DFT results

Crystal & Functional & Signed vertical distance of Si above the clean slab's top atoms [Å] & Si offset from the lattice site [Å] & Nearest-neighbor Si–Ni distance [Å] & net Bader charge of Si [e] & Change in the slab's magnetic moment [μB] & max. host atom displacement [Å] \\
\hline
Si in place of one Ni atom 3.4 Å below the ferromagnetic Ni(100) surface & rev-vdW-DF2 & -3.46 & 0.01 & 2.45 & 0.47 & -2.8 & 0.02 \\